Rh in place of one Ir atom in the top plane of the stepped Ir(211) surface by rev-vdW-DF2 => height of Rh above the clean surface's top atoms 0.03 Å, displacement of Rh from the lattice site 0.03 Å, distance from Rh to the nearest Ir 2.64 Å, Bader charge of Rh 0.05 e, largest displacement of a host atom 0.03 Å
substitutional Rh at a lattice site 3.4 Å below the ferromagnetic Ni(100) surface by rev-vdW-DF2 => height of Rh above the clean surface's top atoms -3.43 Å, displacement of Rh from the lattice site 0.02 Å, distance from Rh to the nearest Ni 2.49 Å, Bader charge of Rh -0.24 e, change in the slab's magnetic moment 0.3 μB, largest displacement of a host atom 0.06 Å